DFT results

| Crystal | Symmetry | System | Method | Result |
|---|---|---|---|---|
| SiSn | P3m1 | - | HSE06 | computed minimum direct band gap 1.039 eV |
| intermetallic CaZrIrAl | F4̄3m | - | rSCAN | hole conductivity effective mass (directional harmonic mean) 0.725 mₑ |
| SnGe₂SiSe₈ | P4̄ | - | LDA | enthalpy of formation -0.25 eV per atom |
| cobalt gallium germanide (Co₂GaGe) | Fm3̄m | +1.5% uniaxial strain along [111] | PBEsol+DMFT | largest lasting magnetic moment of any d shell in the paramagnetic regime 0.344 μ_B; largest equal-time local magnetic moment of any d shell 1.373 μ_B; quasi-particle mass in units of the bare band mass 1.650 |